Simulation summary

Task: estimate the r²SCAN result for SrIrGa (space group C2/m).
Answer: iridium 5d occupation number per atom 8.3, centre of gravity of the occupied Ir 5d states with respect to the Fermi energy -2.74 eV, gallium 4s occupation number per atom 1.4, centre of gravity of the occupied Ga 4s states with respect to the Fermi energy -6.50 eV, gallium 4p occupation number per atom 2.3 and centre of gravity of the occupied Ga 4p states with respect to the Fermi energy -2.88 eV

Q: What does r²SCAN give for the neodymium gold antimonide NdAuSb (space group P6₃/mmc)?
A: The antimony 5p occupation number per atom is 3.8 and the centre of gravity of the occupied Sb 5p states with respect to the Fermi energy is -3.44 eV.

Task: estimate the r²SCAN result for the vanadium platinum phosphide VPt₅P (space group P4/mmm).
Answer: vanadium 3d occupation number per atom 3.7, centre of gravity of the occupied V 3d states with respect to the Fermi energy -2.21 eV, platinum 5d occupation number per atom 8.9, centre of gravity of the occupied Pt 5d states with respect to the Fermi energy -4.05 eV, phosphorus 3p occupation number per atom 3.5 and centre of gravity of the occupied P 3p states with respect to the Fermi energy -6.64 eV

Task: estimate the r²SCAN result for the Ba-Ca-Pd compound BaCa₄Pd (space group P2₁/m).
Answer: barium 5p occupation number per atom 6.0, centre of gravity of the occupied Ba 5p states with respect to the Fermi energy -14.81 eV, palladium 4d occupation number per atom 9.7 and centre of gravity of the occupied Pd 4d states with respect to the Fermi energy -3.08 eV

Q: What does r²SCAN give for KVTeO₅ (space group P2₁/c)?
A: The tellurium 5p occupation number per atom is 1.8, the barycentre of the filled part of the Te 5p band referenced to the valence band edge Ev is -4.14 eV, the oxygen 2p occupation number per atom is 4.9 and the barycentre of the filled part of the O 2p band referenced to the valence band edge Ev is -2.19 eV.

Task: estimate the r²SCAN result for the lithium gadolinium rhodium antimonide LiGdRhSb (space group F4̄3m).
Answer: gadolinium 5d occupation number per atom 2.5, barycentre of the filled part of the Gd 5d band referenced to the valence band edge Ev -2.26 eV, gadolinium 4f occupation number per atom 7.1, barycentre of the filled part of the Gd 4f band referenced to the valence band edge Ev -4.87 eV, rhodium 4d occupation number per atom 8.5 and barycentre of the filled part of the Rh 4d band referenced to the valence band edge Ev -2.13 eV

Q: What does r²SCAN give for the Sr-Pt-Ag compound Sr₄PtAg₃ (space group Pmm2)?
A: The platinum 5d occupation number per atom is 9.5, the centre of gravity of the occupied Pt 5d states with respect to the Fermi energy is -2.56 eV, the silver 4d occupation number per atom is 9.9 and the centre of gravity of the occupied Ag 4d states with respect to the Fermi energy is -5.09 eV.

Q: What does r²SCAN give for the lanthanum nickel gold silicide LaNiAuSi₂ (space group I4̄m2)?
A: The lanthanum 5d occupation number per atom is 2.3, the centre of gravity of the occupied La 5d states with respect to the Fermi energy is -2.84 eV, the lanthanum 4f occupation number per atom is 0.2, the centre of gravity of the occupied La 4f states with respect to the Fermi energy is -2.18 eV, the nickel 3d occupation number per atom is 8.9 and the centre of gravity of the occupied Ni 3d states with respect to the Fermi energy is -1.66 eV.